Computed values

Calculations on the lanthanum yttrium titanium oxide LaYTi2O6 (Pmc21, no. 26) with r2SCAN+U yield a nearest neighbours (Ti–O) of 2.01 Å, a nearest neighbours (Y–O) of 2.25 Å and a nearest neighbours (La–O) of 2.38 Å.

With r2SCAN+rVV10, we obtain for the lithium thallium uranium selenide LiTl3U3Se8 (R-3m, no. 166) a nearest neighbours (U–Se) of 2.81 Å, a nearest neighbours (Li–Se) of 2.89 Å and a nearest neighbours (Tl–Se) of 3.25 Å.

With r2SCAN+rVV10, we obtain for MgCs2SiS4 (Fddd, no. 70) a nearest neighbours (Si–S) of 2.14 Å, a nearest neighbours (Mg–S) of 2.40 Å and a nearest neighbours (Cs–S) of 3.53 Å.

With r2SCAN+rVV10, we obtain for the scandium titanium telluride ScTi2Te4 (C2/m, no. 12) a nearest neighbours (Ti–Te) of 2.76 Å and a nearest neighbours (Sc–Te) of 2.88 Å.

Calculations on C19H14F2O5 (P-1, no. 2) with r2SCAN+rVV10 yield a nearest neighbours (C–H) of 1.08 Å, a nearest neighbours (C–O) of 1.21 Å, a nearest neighbours (C–C) of 1.37 Å and a nearest neighbours (C–F) of 1.37 Å.

With r2SCAN+rVV10, we obtain for the hafnium tin telluride Hf4SnTe5 (C2/m, no. 12) a nearest neighbours (Hf–Sn) of 2.82 Å and a nearest neighbours (Hf–Te) of 2.83 Å.

Calculations on the Ca-La-Ga compound CaLa5Ga6 (Cmmm, no. 65) with r²SCAN yield a nearest neighbours (Ca–Ga) of 3.18 Å and a nearest neighbours (La–Ga) of 3.19 Å.

With r²SCAN, we obtain for the sodium scandium protactinium sulfide Na2ScPaS4 (P2/m, no. 10) a nearest neighbours (Sc–S) of 2.65 Å, a nearest neighbours (Pa–S) of 2.73 Å and a nearest neighbours (Na–S) of 2.82 Å.

With r²SCAN, we obtain for the V-Au-Sn compound V2AuSn (I4/mmm, no. 139) a nearest neighbours (Au–Sn) of 2.84 Å and a nearest neighbours (V–V) of 2.84 Å.

Calculations on Sc4RhGa3 (P4/mmm) with r²SCAN yield a nearest neighbours (Sc–Rh) of 2.80 Å and a nearest neighbours (Sc–Ga) of 2.87 Å.

Calculations on the francium bromide FrBr (Fm-3m, no. 225) with r2SCAN+rVV10 yield a nearest neighbours (Fr–Br) of 3.68 Å.

With r2SCAN+rVV10, we obtain for C26H22MnN12 (P-1, no. 2) a nearest neighbours (C–H) of 1.08 Å, a nearest neighbours (N–N) of 1.17 Å, a nearest neighbours (C–N) of 1.32 Å, a nearest neighbours (C–C) of 1.38 Å and a nearest neighbours (Mn–N) of 2.18 Å.

Calculations on C13H11ClN2O2 (P-1, no. 2) with r2SCAN+rVV10 yield a nearest neighbours (H–N) of 1.05 Å, a nearest neighbours (C–H) of 1.08 Å, a nearest neighbours (O–N) of 1.23 Å, a nearest neighbours (C–C) of 1.35 Å and a nearest neighbours (H–Cl) of 2.03 Å.

With r²SCAN, we obtain for Zr4SnC2 (Cmcm) a nearest neighbours (Zr–C) of 2.30 Å and a nearest neighbours (Zr–Sn) of 2.87 Å.

With r2SCAN+rVV10, we obtain for the rubidium scandium uranium sulfide Rb3Sc2US6 (C2/m, no. 12) a nearest neighbours (Sc–S) of 2.64 Å, a nearest neighbours (U–S) of 2.79 Å and a nearest neighbours (Rb–S) of 3.20 Å.

Calculations on the potassium magnesium vanadium fluoride K2MgV3F12 (C2/m, no. 12) with r2SCAN+U yield a nearest neighbours (V–F) of 1.91 Å, a nearest neighbours (Mg–F) of 1.97 Å and a nearest neighbours (K–F) of 2.77 Å.

Calculations on C8H8Cu2N8 (P21/c, no. 14) with r2SCAN+rVV10 yield a nearest neighbours (C–H) of 1.08 Å, a nearest neighbours (C–N) of 1.17 Å and a nearest neighbours (Cu–C) of 1.85 Å.

With r2SCAN+rVV10, we obtain for GdGaI (P-3m1) a nearest neighbours (Ga–Ga) of 2.50 Å, a nearest neighbours (Gd–Ga) of 2.96 Å and a nearest neighbours (Gd–I) of 3.15 Å.

With r2SCAN+rVV10, we obtain for the rubidium magnesium neptunium bromide RbMgNpBr6 (P-31c, no. 163) a nearest neighbours (Mg–Br) of 2.68 Å, a nearest neighbours (Np–Br) of 2.90 Å and a nearest neighbours (Rb–Br) of 3.36 Å.

Calculations on the Ca-Cu-Ga compound Ca3Cu2Ga3 (Cmcm, no. 63) with r²SCAN yield a nearest neighbours (Cu–Ga) of 2.50 Å, a nearest neighbours (Ca–Ga) of 3.01 Å and a nearest neighbours (Ca–Cu) of 3.04 Å.

Calculations on AsS2 (C2/m) with r2SCAN+rVV10 yield a nearest neighbours (S–S) of 2.06 Å and a nearest neighbours (As–S) of 2.25 Å.

With r²SCAN, we obtain for the Mg-Au-Al compound Mg3Au4Al2 (C2/m, no. 12) a nearest neighbours (Au–Al) of 2.50 Å and a nearest neighbours (Mg–Au) of 2.80 Å.

With r2SCAN+U, we obtain for the copper manganese chromium oxide CuMnCr2O6 (P1, no. 1) a nearest neighbours (Mn–O) of 1.88 Å, a nearest neighbours (Cu–O) of 1.93 Å and a nearest neighbours (Cr–O) of 1.94 Å.

With r²SCAN, we obtain for the Ba-Pt-Ag compound Ba6Pt3Ag (P21/m, no. 11) a nearest neighbours (Ba–Pt) of 3.09 Å and a nearest neighbours (Ba–Ag) of 3.52 Å.